Computed values

β-Si3N4(0001) with 6.0 OH and 6.0 NH per nm², acetylacetone (enol) adsorbed, 1.50 nm² cell
functional: transition-state theory on ωB97M-V//r2SCAN+rVV10
remark: not checked against measurements; the slab has a lower form
molecular desorption activation energy from the local Arrhenius slope at 250 °C: 0.73 eV
log10 k_des (k_des in s⁻¹) for desorption of the intact molecule at 150 °C: 8.4
log10 k_des (k_des in s⁻¹) for desorption of the intact molecule at 250 °C: 10.1
log10 k_des (k_des in s⁻¹) for desorption of the intact molecule at 350 °C: 11.2
log10 k_des (k_des in s⁻¹) for desorption of the intact molecule at 450 °C: 12.0

wurtzite AlN with Gd on 33.3% of the cation sites, (0001) film at -1% biaxial strain, one quasi-random Al32Gd16N48 cell
functional: r2SCAN
remark: the same calculation in r2SCAN+rVV10 missed its lab check
ε∞,⊥: 5.41
extraordinary component of the high-frequency dielectric tensor, E ∥ c: 5.45

amorphous HfO2 with 6.7 OH per nm², inhibitor layer of benzotriazole (bound by benzotriazole + OH* → C6H4N3* + H2O), 1.19 nm² cell, 0.8 molecules per nm²
functional: r2SCAN+rVV10
remark: one patch of a glass that a learned potential made
highest occupied state of the slab referenced to the vacuum level: -5.87 eV
conduction-band edge of the slab with respect to the vacuum level: -2.35 eV

B in place of one Si atom 0.7 Å below the Si/Ti-terminated TiSi(210) surface, axes b < c < a
functional: r2SCAN+rVV10 on rescaled rev-vdW-DF2 geometries
remark: the same calculation in rev-vdW-DF2 missed its lab check on pure metals
E_subst for B replacing Si, with μ(B) = E(BH3, gas) − (3/2)E(H2, gas) and μ(Si) = E(solid Si) per atom: 0.06 eV
ΔE_seg (this site minus the equivalent site at 5.0 Å depth): 0.57 eV

otherwise adsorbate-free Si(001)-(2×1) capped by one monolayer of Ge, reaction SnH2* → Sn* + H2(g) (elimination from an adsorbed fragment; the group's H leaves with one of its own H atoms) bridging neighbouring atoms of two dimers in one row (Ge and Ge), 2.36 nm² cell
functional: transition-state theory on HSE06-D3(BJ)//r2SCAN+rVV10
remark: not checked against measurements; the surface rearranged as it relaxed
log10 of the rate coefficient in s⁻¹ for crossing the barrier from the path's starting point at 400 °C: 6.4
log10 of the rate coefficient in s⁻¹ for crossing the barrier from the path's starting point at 600 °C: 7.9
log10 of the rate coefficient in s⁻¹ for crossing the barrier from the path's starting point at 800 °C: 8.9
log10 of the rate coefficient in s⁻¹ for crossing the barrier from the path's starting point at 1000 °C: 9.5

Ta3AlC2 in P63/mmc, (10-10) top surface, current along [-12-10], single crystal with fully diffuse surfaces
functional: r2SCAN + a Boltzmann size-effect model
remark: not checked against measurements; its bulk resistivity comes from a calculation that missed its lab check
resistivity at 295 K for a film thickness of 5 nm: 81.1 μΩ·cm
resistivity at 295 K for a film thickness of 10 nm: 55.6 μΩ·cm
resistivity at 295 K for a film thickness of 20 nm: 40.9 μΩ·cm

C interstitial at the asymmetric Σ75 (3 -4 0)/(2 -11 10) grain boundary in bcc W (52.2°), site ranked 122 of 135 from the most stable by a learned potential, 0.66 solute atoms per nm²
functional: PBEsol
remark: not checked against measurements
ΔE_seg (reference: solute at its most stable site in bulk W, negative = favourable): -0.30 eV

B3-type Al0.75Sc0.25N:Si with cation-site occupancies of 12.5% Si and 4.17% compensating vacancies, stress-free, one quasi-random Al28Sc12Si6N48 cell
functional: HSE06 on r2SCAN+rVV10 geometries
remark: this method missed its lab check
calculated bandgap energy (counting any defect levels): 2.8 eV

the gas-phase ligand exchange Ir(hfac)(CO)2 + AlH3 → IrH(CO)2 + AlH2(hfac), hfac: hexafluoroacetylacetonate
functional: ωB97M-V//ωB97X-D3(BJ)
remark: not checked against measurements
ΔH_rxn at 298 K: -56.3 kJ mol⁻¹
reaction Gibbs energy ΔrG at 100 °C and 1 bar: -71.8 kJ mol⁻¹
reaction Gibbs energy ΔrG at 200 °C and 1 bar: -76.5 kJ mol⁻¹
reaction Gibbs energy ΔrG at 300 °C and 1 bar: -81.3 kJ mol⁻¹
reaction Gibbs energy ΔrG at 400 °C and 1 bar: -86.3 kJ mol⁻¹

reduced-density amorphous InGaZnO4 (ρ = 5.24 g cm⁻³), Zn atom (bonded to 4 O; 3.77 Å from the defect) at an O vacancy holding one H (charge +1; as H on metal; the missing O was bonded to 1 Ga and 2 Zn; nearest metals Ga at 1.9 Å, Zn at 2.1 Å, Zn at 2.2 Å, Zn at 3.0 Å and Ga at 3.0 Å)
functional: r2SCAN
remark: such values missed their lab check; a learned potential made the glass; includes a lasting rearrangement of the glass
⁶⁷Zn quadrupolar coupling constant C_Q: 22.9 MHz
ηQ: 0.68

(0001) face of ruthenium with 25% of its hcp hollows filled by oxygen in a 2×2 superstructure, C atom (bonded to 3 H and C) of intact adsorbed EtI, coverage 0.99 per nm²
functional: PBEsol ΔSCF on r2SCAN+rVV10 geometries
remark: not checked against measurements
core-level C 1s binding-energy shift (relative to C bonded to 3 H and C in gaseous EtI, after adding the adsorbate-free surface's work function): -1.10 eV

Cu in Fm-3m, N-S pair (interstitial N and S on Cu's site), 108-site supercell, 3.97 Å apart, sharing 1 host neighbour, N beside 6 Cu
functional: r2SCAN
remark: not checked against measurements; may not be converged with the k-mesh
pair binding energy (positive when binding is favorable): -0.030 eV

polar orthorhombic (Pca21) Hf0.5Zr0.5O2 with uncompensated vacancies on 1.56% of the O sites, (001) film at -2% biaxial strain, one quasi-random Hf16Zr16O63 cell, uniform polarization reversal with the polar and spacer layers swapping roles
functional: PBEsol
remark: the same calculation in r2SCAN+rVV10 missed its lab check; real films switch at far lower fields
theoretical intrinsic coercivity from the steepest slope of the polarization-reversal path, forward: 14.7 MV/cm
homogeneous-switching coercive field from the path's steepest slope, backward: 12.6 MV/cm

Ir(111) with a quarter monolayer of O adsorbed at fcc hollows in a (2×2) pattern, C atom (bonded to 3 H and S) of intact adsorbed MeSH, coverage 0.98 per nm²
functional: PBEsol ΔSCF on r2SCAN+rVV10 geometries
remark: not checked against measurements
core-level C 1s binding-energy shift (relative to C bonded to 3 H and S in gaseous MeSH, after adding the adsorbate-free surface's work function): -1.14 eV

the aqueous cleavage of the Si-H bond of Si(GeH3)F2-H (a cluster model of SiGe) by F⁻, 3 further explicit waters, etchant at 1 mol/L, associative path
functional: r2SCAN-D4/SMD//B3LYP-D4
remark: this method missed its lab check
Gibbs energy of the fourth transition state relative to the separated reactants (Si-H breaks and 3 H transfers, 25 °C): 42.7 kJ/mol
Gibbs free energy change from the separated reactants to the product complex at 25 °C: -108.8 kJ mol⁻¹

Cu4Si2Zr3 in P-62m, r2SCAN structure
functional: r2SCAN + spin-orbit coupling + Boltzmann transport with a constant relaxation time
remark: the same calculation in r2SCAN missed its lab check on Hall coefficients for a constant mean free path; a component's sign depends on the scattering that is assumed
ordinary Hall coefficient for B ∥ a and ωcτ ≪ 1 at 295 K (RH < 0 for electrons): -2.76 ×10⁻¹⁰ m³/C
low-field ordinary Hall coefficient RH at 295 K for B ∥ c: 1.56 ×10⁻¹⁰ m³/C
ordinary RH at 295 K (low-field limit, directional average, negative if electron-like): -1.32 ×10⁻¹⁰ m³/C

CH3NH adsorbate on NiSi2(111), Si-terminated
functional: optB88-vdW//rev-vdW-DF2
remark: the same calculation in rev-vdW-DF2 missed its lab check
formation energy E_f with respect to gaseous CH4, NH3 and H2: -0.02 eV

atomic S on the Si-terminated tetragonal MoSi2(112) surface, 1.2 S atoms/nm², most stable site
functional: rev-vdW-DF2
frozen-host frequency of the lowest-lying of the three vibrational modes of the sulfur atom: 195 cm-1
S vibrational frequency (second highest of three modes, frozen lattice): 266 cm-1
vibrational wavenumber of S in the frozen host (highest of its three modes): 323 cm-1

gas-phase dissociation SiCpH → SiCp + H
functional: r2SCAN-D4//ωB97X-D3(BJ)
remark: not checked against measurements
bond dissociation energy at 0 K: 2.96 eV

atomic Si adsorbate on the Al3Ta(110) surface with Al termination
functional: rev-vdW-DF2
remark: this method missed its lab check
formation energy referenced to gas-phase SiH4 and H2: 0.38 eV

electron-attachment-induced fragmentation of vapor-phase TeO2F into TeO2⁻ and neutral F
functional: PBE0-D3(BJ)//ωB97X-D3(BJ)
remark: not checked against measurements
Eth (thermochemical, 0 K): 0.24 eV

polar o-ZrO2 co-doped on the cation sublattice with Ca (3.12%) and Ta (6.25%), stress-free, one quasi-random Zr29Ta2CaO64 cell
functional: r2SCAN
remark: not checked against measurements
polycrystalline bulk modulus in the Hill approximation: 198 GPa
GH: 104 GPa

one Pd atom on free-standing monolayer h-BN with a Stone-Wales defect, at the transition state for passing through
functional: r2SCAN+rVV10
remark: the atom heals the defect
sheet distortion energy (E_dist): 1.55 eV

isolated slab with 5 metal-atom layers built from bulk non-polar Pbcn ZrO2 in the (111) orientation, indexed on a 5.0 × 5.6 × 5.2 Å cell, with 2 × (O replaced by 2 F) on each face per 48 Å² cell
functional: r2SCAN on r2SCAN+rVV10 geometries
remark: not checked against measurements
energy of the parent bulk crystal relative to the bulk monoclinic (P21/c) phase: 125.9 meV per cation

O_i defect in amorphous In-Ga-Zn oxide, cation ratio In:Ga:Zn = 4:1:1, at a site where it rests at charge 0 as a peroxide ion, with O bonded to In at 2.21 Å, In at 2.24 Å, and O bonded to In at 2.16 Å, In at 2.19 Å, In at 2.36 Å
functional: HSE06
remark: a learned potential made the glass; not checked against measurements, and a related check on crystals missed; the RPA puts such levels lower in energy; one site in one model
(-2/0) level's depth below the conduction band minimum: 0.64 eV

gaseous SiMeBr3⁻, doublet, anion of: tribromo(methyl)silane
functional: ωB97X-D3(BJ)
net atomic charge of silicon in the Hirshfeld scheme: 0.14 e
total Hirshfeld charge of the methyl group: -0.18 e
minimum Hirshfeld atomic charge q(Br): -0.36 e
Hirshfeld charge of the most positive bromine atom: -0.24 e
spin population (Hirshfeld) of the silicon atom: 0.49
methyl Hirshfeld spin population: 0.04

wurtzite GaN with Ca on 4.17% of the cation sites and Si on 4.17% of the cation sites, stress-free, one quasi-random Ga44Ca2Si2N48 cell, single domain
functional: r2SCAN
remark: not checked against measurements
piezoelectric tensor element e33: 0.75 C/m²
piezoelectric tensor element e31: -0.40 C/m²
piezoelectric tensor element e15: -0.30 C/m²
piezoelectric modulus e31,f of a laterally clamped film: -0.60 C/m²

the Σ5 (430)/(100)[001] asymmetric tilt grain boundary in bcc Ta
functional: r2SCAN
remark: this method missed its lab check
grain-boundary energy γGB: 1.603 J/m^2
excess volume per area, ΔV/A: 0.23 Å

first transition state in the aqueous cleavage of the Si-H bond of Si(SiH3)(OH)2-H (a cluster model of silicon) by OH⁻, 3 further explicit waters, etchant at 1 mol/L, associative path; at this point: Si-O forms
functional: ωB97M-V/SMD//B3LYP-D4
Wiberg bond index of the Si–H bond to the leaving group: 0.82
IAO charge on the central Si atom: 1.23 e
IAO partial charge of the leaving hydrogen atom: -0.25 e
Wiberg bond index of the forming Si–O bond: 0.17

tellurobismuthite (bismuth telluride), interstitial chlorine atom, with the pure elements as reservoirs
functional: rev-vdW-DF2 with HSE06 band edges
remark: a lower state may be missing; not converged with the cell's size; not checked against measurements
defect formation enthalpy with the Fermi energy at midgap: 0.44 eV
equilibrium charge state for a mid-gap Fermi level: -1 e

an isolated pair of neutral Be and As atoms, lowest electronic state found, head-on collision, by centre-of-mass energy
functional: scalar-relativistic CCSD(T)
remark: not checked against measurements
closest-approach distance at 1000 eV: 0.3123 Å
closest-approach distance at 3000 eV: 0.1878 Å

CH3CHC(O)CHCHCHC* + O* → CH2CHC(O)CHCHCHC* + OH* step on the (111) surface of Rh
functional: harmonic transition-state theory on r2SCAN+rVV10//rev-vdW-DF2
remark: the same calculation in rev-vdW-DF2 missed its lab check on barriers; the barrier may be too low, as DFT didn't follow the whole path; the slab's lower magnetic state isn't used
log10 of the forward rate constant in site⁻¹ s⁻¹ at 200 °C and unit coverages: 0.1
log10 of the forward rate constant in site⁻¹ s⁻¹ at 300 °C and unit coverages: 2.3
log10 of the forward rate constant in site⁻¹ s⁻¹ at 400 °C and unit coverages: 3.9
log10 kb (s⁻¹ per site, unit coverages) at 300 °C: 3.0